Simulation summary

compound & symmetry & system & functional & result \\
\hline
Co$_{2}$Pt$_{3}$NiCuAu & P$\bar{1}$ & - & HSE & electronic density of states near the Fermi level (within about 0.4 eV) 0.297 states/eV per atom; near-E$_{F}$ spin polarization -19.13 %; maximum local spin moment 2.277 Bohr magnetons \\
NbMoS2Se2 & Imm2 & neutral Nb vacancy (next to 4 S and 2 Se), 24-atom cell & SG4 & electronic density of states near the Fermi level (within about 0.4 eV) 0.287 states/eV per atom \\